First-principles data

compound; system; method; remark; nearest-neighbor distance of Mn [Å]
Mn atom inserted into amorphous Si3N4; net charge +1, mean of per-cell minimum-energy sites; r2SCAN meta-GGA; "this method missed its lab check; a learned potential made the glass; the guest binds to a flaw of the glass in some cells"; 2.03